Calculations on gaseous AlCl(OEt) (name: chloro(ethoxo)aluminium) with binary-encounter-Bethe (BEB) theory on G0W0 levels//ωB97X-D3(BJ) (remark: this method missed its lab check) yield a peak electron-impact total ionization cross section (TICS) of 14.0 Å². Calculations on gaseous SeMe(NCO) (name: (isocyanato)(methyl)selenium) with binary-encounter-Bethe (BEB) theory on Hartree-Fock orbitals with an ωB97M-V threshold (remark: this method missed its lab check) yield a peak electron-impact total ionization cross section (TICS) of 10.7 Å². With binary-encounter-Bethe (BEB) theory on Hartree-Fock orbitals with an ωB97M-V threshold, we obtain for gaseous GeCl2I (name: dichloroiodogermyl radical) (remark: this method missed its lab check) a peak electron-impact total ionization cross section (TICS) of 14.0 Å². Calculations on gaseous TiF4(thf) (name: tetrafluoro(tetrahydrofuran)titanium) with binary-encounter-Bethe (BEB) theory on G0W0 levels//ωB97X-D3(BJ) (remark: not checked against measurements) yield a peak electron-impact total ionization cross section (TICS) of 19.5 Å² and an electron impact energy at maximum σ_ion of 96 eV. Calculations on gaseous SnCl4(NHMe2) (name: tetrachloro(dimethylamine)tin) with binary-encounter-Bethe (BEB) theory on Hartree-Fock orbitals with an ωB97M-V threshold (remark: this method missed its lab check) yield a peak electron-impact total ionization cross section (TICS) of 22.9 Å². Calculations on gaseous SnHBr3 (name: tribromohydridotin) with binary-encounter-Bethe (BEB) theory on Hartree-Fock orbitals with an ωB97M-V threshold (remark: this method missed its lab check) yield a peak electron-impact total ionization cross section (TICS) of 15.2 Å². Calculations on gaseous ZrO(OH)2 (name: dihydroxooxozirconium) with binary-encounter-Bethe (BEB) theory on G0W0 levels//ωB97X-D3(BJ) (remark: not checked against measurements) yield a peak electron-impact total ionization cross section (TICS) of 10.7 Å² and an electron impact energy at maximum σ_ion of 87 eV. Calculations on gaseous Cu(nacnac)(OH2) (name: aqua(N,N'-dimethyl-2,4-pentanediiminato)copper) with binary-encounter-Bethe (BEB) theory on G0W0 levels//ωB97X-D3(BJ) (remark: not checked against measurements) yield a peak electron-impact total ionization cross section (TICS) of 32.5 Å² and an electron impact energy at maximum σ_ion of 80 eV. With binary-encounter-Bethe (BEB) theory on Hartree-Fock orbitals with an ωB97M-V threshold, we obtain for gaseous PO2 (name: phosphorus dioxide) (remark: this method missed its lab check) a peak electron-impact total ionization cross section (TICS) of 4.98 Å². With binary-encounter-Bethe (BEB) theory on G0W0 levels//ωB97X-D3(BJ), we obtain for gaseous NbCl5(OH2) (name: aquapentachloroniobium) (remark: not checked against measurements) a peak electron-impact total ionization cross section (TICS) of 24.3 Å² and an electron impact energy at maximum σ_ion of 70 eV. With binary-encounter-Bethe (BEB) theory on G0W0 levels//ωB97X-D3(BJ), we obtain for gaseous NbFCl4 (name: tetrachlorofluoroniobium) (remark: not checked against measurements) a peak electron-impact total ionization cross section (TICS) of 18.3 Å² and an electron impact energy at maximum σ_ion of 76 eV. Calculations on gaseous c-C4H2F6 (name: 1,1,2,2,3,3-hexafluorocyclobutane) with binary-encounter-Bethe (BEB) theory on G0W0 levels//ωB97X-D3(BJ) (remark: this method missed its lab check) yield a peak electron-impact total ionization cross section (TICS) of 13.6 Å². With binary-encounter-Bethe (BEB) theory on Hartree-Fock orbitals with an ωB97M-V threshold, we obtain for gaseous PH2Cl (name: chlorophosphine) (remark: this method missed its lab check) a peak electron-impact total ionization cross section (TICS) of 7.41 Å². With binary-encounter-Bethe (BEB) theory on Hartree-Fock orbitals with an ωB97M-V threshold, we obtain for gaseous GaMe3(AsH3) (name: (arsine)trimethylgallium) (remark: this method missed its lab check) a peak electron-impact total ionization cross section (TICS) of 17.6 Å². Calculations on gaseous Cr(CO)5(SMe2) (name: pentacarbonyl(dimethyl sulfide)chromium) with binary-encounter-Bethe (BEB) theory on Hartree-Fock orbitals with an ωB97M-V threshold (remark: not checked against measurements; its ionization threshold is unsure) yield a peak electron-impact total ionization cross section (TICS) of 25.3 Å² and an electron impact energy at maximum σ_ion of 90 eV. Calculations on gaseous InMe(NHMe) (name: methyl(methylamido)indium) with binary-encounter-Bethe (BEB) theory on G0W0 levels//ωB97X-D3(BJ) (remark: this method missed its lab check) yield a peak electron-impact total ionization cross section (TICS) of 14.2 Å².